ordered In₀.₂₅Ga₀.₂₅Al₀.₅P (I4̄2m), (100)-oriented surface, d_slab = 5.6 Å | r2SCAN | CBM depth below vacuum 4.14 eV
HfCoSi (Pnma), Bi atom occupying a Co lattice site, site fraction 1/8 | r2SCAN | ΔE_sub 4.35 eV